DFT results

single Mo adatom on a bilayer of Ag adopting the in-plane lattice of Mo(110) | DFT (PBEsol) (remark: the same calculation in r2SCAN+rVV10 missed its lab check on metal adatoms; the added element's arrangement is assumed) | atomic adsorption energy with respect to the isolated atom (negative means binding): -2.520 eV
a single Cu adatom on Ru(0001) with a quarter monolayer of O | DFT (PBEsol) (remark: the same calculation in r2SCAN+rVV10 missed its lab check on metal adatoms; the added element's arrangement is assumed) | atomic adsorption energy with respect to the isolated atom (negative means binding): -3.151 eV
isolated Mo adatom on Ta(110) under 3% biaxial tensile strain | r2SCAN+rVV10 (remark: this method missed its lab check on metal adatoms; the program warned about an electronic state) | atomic adsorption energy with respect to the isolated atom (negative means binding): -4.940 eV
Ag adatom on Cu(100) | r2SCAN+rVV10 (remark: this method missed its lab check on metal adatoms) | atomic adsorption energy with respect to the isolated atom (negative means binding): -2.836 eV
single Ru adatom on the W_0.75Pd_0.25 top layer of W(110) | r2SCAN+rVV10 (remark: this method missed its lab check on metal adatoms; a lower site may have been missed; the added element's arrangement is assumed) | atomic adsorption energy with respect to the isolated atom (negative means binding): -6.558 eV
a single Cu adatom on two layers of pseudomorphic Ru on Rh(111) | DFT (PBEsol) (remark: the same calculation in r2SCAN+rVV10 missed its lab check on metal adatoms; the added element's arrangement is assumed) | atomic adsorption energy with respect to the isolated atom (negative means binding): -3.480 eV
a single Ir adatom on Ir(111) with Ag in a quarter of its top layer | RPBE (remark: the same calculation in r2SCAN+rVV10 missed its lab check on metal adatoms; the added element's arrangement is assumed) | atomic adsorption energy with respect to the isolated atom (negative means binding): -5.291 eV